{"formula": "4H-SiC", "sg": "P63mc", "case": "Au on C's site, 4H polytype, hexagonal (h) C site, charge +3, no free-carrier scattering, 1e20 defects/cm³, 300 K, relaxation-time approximation", "xc": "PBEsol (partly with r²SCAN force constants) + T-matrix and Boltzmann transport", "remark": "the same calculation in r2SCAN missed its lab check on dopants that give free carriers; the defect's scattering is probably a little low; from a small supercell, whose images affect the defect strongly", "phonon frequency at 50% cumulative lattice thermal conductivity [THz]": 5.3, "Λph at 50% cumulative κph [nm]": 170}